{"formula": "HfMoO4F2", "sg": "Pmmm, No. 47", "case": "2 GPa", "xc": "LDA", "calculated energy gap [eV]": 0.00}
{"formula": "Hf3S4Se2", "sg": "P-3m1, No. 164", "case": "P-3m1-ordered, unlike-pair fraction 17%", "xc": "vdW-DF-cx", "remark": "doubtful: the gap is so narrow that the bands may be crossed or inverted", "calculated energy gap [eV]": 0.11}
{"formula": "ScInN2", "sg": "C2/m, No. 12", "xc": "HSE", "calculated energy gap [eV]": 2.60}
{"formula": "PbZnSeTe", "sg": "R3m, No. 160", "xc": "GGA-PBE", "calculated energy gap [eV]": 0.33}
{"formula": "Mo3Fe3SnGe", "sg": "Pm, No. 6", "xc": "GGA-PBEsol", "calculated energy gap [eV]": 0.00}
{"formula": "NbAg", "sg": "P63/mmc", "xc": "GGA-PBE", "calculated energy gap [eV]": 0.00}
{"formula": "HfZr3O8", "sg": "P-4m2, No. 115", "case": "(001) plane strained biaxially by -0.75%", "xc": "r²SCAN", "calculated energy gap [eV]": 4.71}
{"formula": "scandium aluminate", "sg": "R32, No. 155", "xc": "LDA", "calculated energy gap [eV]": 4.23}
{"formula": "Ga4Te2SeS", "sg": "P3m1", "xc": "HSE06@PBE", "calculated energy gap [eV]": 0.61}
{"formula": "Ge2SbAlS5", "sg": "P3m1, No. 156", "xc": "HSE", "calculated energy gap [eV]": 0.68}
{"formula": "ZnSnO2", "sg": "P4/nmm, No. 129", "xc": "r²SCAN", "calculated energy gap [eV]": 1.51}
{"formula": "aluminum nitride", "sg": "P63/mmc, No. 194", "case": "NiAs-type before relaxation", "observed": "AlN (2H, P63mc): band gap = 6.2 eV (direct)", "xc": "PBE0@PBE", "calculated energy gap [eV]": 6.90}
{"formula": "YGaN2", "sg": "P-4m2, No. 115", "xc": "GW (G₀W₀@PBE)", "calculated energy gap [eV]": 1.24}
{"formula": "NiAl4", "sg": "C2/m, No. 12", "xc": "MS2", "calculated energy gap [eV]": 0.00}
{"formula": "In4SbAs3", "sg": "P-43m, No. 215", "xc": "PBEsol0", "remark": "doubtful: the run may have ended in a false, metastable or unconverged electronic or spin state", "calculated energy gap [eV]": 0.00}
{"formula": "Fe3CoPd4Ni4", "sg": "Pmm2, No. 25", "case": "+1.6% (001) biaxial strain, out-of-plane dimension fixed", "xc": "GGA-PBEsol", "calculated energy gap [eV]": 0.00}
{"formula": "zinc-blende cadmium sulphide", "sg": "F-43m, No. 216", "case": "8 GPa", "observed": "CdS (sphalerite, F-43m) at ambient pressure: band gap = 2.4 eV", "xc": "PBE0", "calculated energy gap [eV]": 2.86}
{"formula": "hexagonal boron nitride", "observed": "band gap = 6.0 eV (hexagonal (α-BN), approximate)", "xc": "HSE06@PBE", "calculated energy gap [eV]": 4.81}
{"formula": "Hf5SiN8", "sg": "R-3m", "xc": "GGA-PBEsol", "calculated energy gap [eV]": 0.96}
{"formula": "gallium bismuthide", "sg": "P63mc, No. 186", "case": "using the GaSb cell parameters", "xc": "GGA-PBE", "calculated energy gap [eV]": 0.00}
{"formula": "TiTaVSi6", "sg": "P2, No. 3", "case": "uniaxially strained by +3% along [010]", "xc": "vdW-DF-cx", "calculated energy gap [eV]": 0.00}
{"formula": "GaAlSb2", "sg": "P-4m2, No. 115", "case": "4 GPa", "xc": "HSE06@PBE", "calculated energy gap [eV]": 1.08}
{"formula": "SnWO5", "sg": "I4mm", "case": "at 3 GPa", "xc": "GGA-PBEsol", "calculated energy gap [eV]": 2.13}
{"formula": "ScBN2", "sg": "C2/m, No. 12", "xc": "rVV10", "calculated energy gap [eV]": 0.00}